First-principles data

We ran r2SCAN on KAg2CuSe2 (space group C2/m) and found that its Cu–Se nearest-neighbor distance is 2.41 Å, its Ag–Se nearest-neighbor distance is 2.60 Å and its K–Se nearest-neighbor distance is 3.34 Å.
We ran r2SCAN+rVV10 on La6NiOs2Br3 (space group C2/m) and found that its La–Os nearest-neighbor distance is 2.82 Å, its La–Ni nearest-neighbor distance is 2.87 Å and its La–Br nearest-neighbor distance is 3.33 Å.